1. EuIn2As2 (space group P63/mmc), +1% uniaxial strain along [1-100]: DFT-PBEsol average Poisson strain -0.297 %
2. titanium niobium nitride (TiNbN2) (space group P4/mmm): DFT-PBEsol density of electronic states g(E) within roughly 0.2 eV on either side of the Fermi level 0.465 states/eV per atom, average vF 7.817 10⁵ m/s